{"compound": "Ca3ZnN", "space_group": "No. 221", "method": "RPA@r2SCAN", "formation energy [eV per atom]": -0.50}
{"compound": "Ti2VSi2Ge", "space_group": "No. 65", "method": "PET-OMat-S (machine-learned potential)", "formation energy [eV per atom]": -0.42}
{"compound": "CuIrPt2Ni4Al8", "space_group": "C2/m", "method": "PBEsol", "formation energy [eV per atom]": -0.72}
{"compound": "Hf2AsP", "space_group": "R-3m", "method": "OFR2", "remark": "doubtful: it includes the strain energy of another functional's geometry", "formation energy [eV per atom]": -1.19}
{"compound": "CdHg3SeS3", "space_group": "No. 160", "method": "PBEsol+D3(BJ)", "remark": "doubtful: it includes the strain energy of another functional's geometry", "formation energy [eV per atom]": -0.36}
{"compound": "Hf5CoZn4", "space_group": "No. 123", "method": "r2SCAN+rVV10", "remark": "doubtful: it includes the strain energy of another functional's geometry", "formation energy [eV per atom]": -0.23}
{"compound": "Li2IrBr6", "space_group": "No. 162", "method": "MACE-MPA-0 (machine-learned potential)", "remark": "doubtful: it includes the strain energy of another functional's geometry", "formation energy [eV per atom]": -0.96}
{"compound": "TiNiGe half-Heusler", "method": "r2SCAN", "formation energy [eV per atom]": -0.75}